1. adsorbed MoO(OH)I2 on Mo(321): rev-vdW-DF2 (remark: a bond is so stretched that an adsorbate may be little more than its pieces; some starts fell apart, so it may be short-lived) Bader charge on the adsorbate (net) -1.69 e, adsorption-induced work function change at a coverage of one adsorbate per 1.11 nm² -0.03 eV, highest harmonic wavenumber of the adsorbate 3490 cm^-1
2. adsorbed CH3C(C)CC(CH3)CO on Ru(10-11): rev-vdW-DF2 Bader charge on the adsorbate (net) -1.48 e, adsorption-induced work function change at a coverage of one adsorbate per 0.93 nm² -0.77 eV, highest harmonic wavenumber of the adsorbate 3030 cm^-1
3. CHF3 on the pristine trigonal α-quartz SiO2 (0001) surface closed by siloxane bridges, 0.70 intact molecules per nm²: r²SCAN+rVV10 Bader charge on the adsorbate (net, positive for electron loss) -0.01 e, vacuum level shift upon adsorption 0.35 eV